Calculated properties

α-GaN, platinum-on-gallium substitution (Pt_Ga), charge 0, spin 3/2, about C3v symmetry, nucleus: Ga with 4 N at 1.93 to 1.95 Å, 3.21 Å from the atom with the most spin, mean of 6 alike | DD-PBE0 on HSE06 geometries (remark: the isotropic part lacks core polarization) | isotropic hf interaction constant a of ⁶⁹Ga -3.52 MHz | ⁶⁹Ga anisotropic hyperfine parameter b (A∥ = a + 2b) -0.73 MHz
β-Ga2O3, oxygen–gallium divacancy (Vac_O–Vac_Ga), charge 0, spin 1/2, on the Ga site with 4 O at a mean 1.84 Å and the O site with 3 Ga at a mean 1.91 Å, about Cs symmetry, nucleus: Ga with 4 O at 1.81 to 1.89 Å, 3.29 Å from the atom with the most spin, mean of 2 alike | r2SCAN on HSE06 geometries (remark: the isotropic part lacks core polarization; in a test radical the isotropic part was over 25% off the all-electron value) | isotropic hf interaction constant a of ⁶⁹Ga -2.75 MHz | ⁶⁹Ga anisotropic hyperfine parameter b (A∥ = a + 2b) 0.42 MHz
monoclinic ZnGaInO4 (space group #10), zinc–zinc defect pair (Zn_Ga–Zn_Ga), Ga and Zn ordered in rows, charge +1, spin 3/2, about Cs symmetry, nucleus: Ga with 5 O at 1.84 to 2.15 Å, 3.97 Å from the atom with the most spin, mean of 2 alike | r2SCAN on HSE06 geometries (remark: the isotropic part lacks core polarization; in a test radical the isotropic part was over 25% off the all-electron value) | isotropic hf interaction constant a of ⁶⁹Ga -18.0 MHz | ⁶⁹Ga anisotropic hyperfine parameter b (A∥ = a + 2b) 0.19 MHz
ZB GaAs, oxygen-on-arsenic substitution (O_As), charge 0, spin 1/2, about C3v symmetry, nucleus: Ga with 3 As at 2.46 Å, with the most spin | r2SCAN on HSE06 geometries (remark: this charge is never the stable one; the isotropic part lacks core polarization; in a test radical the isotropic part was over 25% off the all-electron value) | isotropic hf interaction constant a of ⁶⁹Ga 1667 MHz | ⁶⁹Ga anisotropic hyperfine parameter b (A∥ = a + 2b) 75.8 MHz